Simulation summary

compound  system  theory  remark  result
SiO2 on Si(001)  Si dangling bond (backed by two Si and one O) with P in place of the Si (charge 0; 1.1 Å into the Si from the interface; nearest its centre are P at 0.0 Å, O at 1.6 Å and Si at 2.3 Å) in a stack  PBEsol on HSE06 geometries  atoms' shifts narrowly missed their lab check; one small model of the interface  defect-induced Si 2p XPS binding energy shift in the initial-state approximation, averaged over the 3 atoms forming the higher-valued of 2 sets located 3.8 Å from the center of the defect 0.03 eV; initial-state O 1s BE with the defect minus that without it, for one atom 3.9 Å from the defect center -0.01 eV; initial-state O 1s BE with the defect minus that without it, for one atom 4.1 Å from the defect center 0.05 eV; defect-induced O 1s XPS binding energy shift in the initial-state approximation, averaged over 2 atoms located 4.3 Å from the center of the defect -0.01 eV; initial-state Si 2p BE with the defect minus that without it, for one atom 4.4 Å from the defect center 0.02 eV
nitrided 4H-SiC/SiO2 stack with (0001) and (000-1) interfaces  interstitial H (charge -1; 0.7 Å into the amorphous SiO2 from the interface at the Si face (0001) of 4H-SiC; nearest its centre are H at 0.0 Å, Si at 1.5 Å and H at 2.0 Å) in a stack  PBEsol on HSE06 geometries  atoms' shifts narrowly missed their lab check; one small model of the interface  initial-state Si 2p BE with the defect minus that without it, for one atom 1.5 Å from the defect center -0.82 eV; defect-induced C 1s XPS binding energy shift in the initial-state approximation, averaged over 2 atoms located 2.7 Å from the center of the defect -0.63 eV; initial-state contribution to the defect-induced C 1s binding-energy shift ΔEB of an individual atom 2.8 Å from the defect center (algebraically lower of 2 distinct shifts at that distance) -1.26 eV; initial-state contribution to the defect-induced C 1s binding-energy shift ΔEB of an individual atom 2.8 Å from the defect center (algebraically higher of 2 distinct shifts at that distance) 0.35 eV; initial-state O 1s BE with the defect minus that without it, for one atom 3.0 Å from the defect center -0.32 eV; initial-state O 1s BE with the defect minus that without it, for one atom 3.1 Å from the defect center -0.41 eV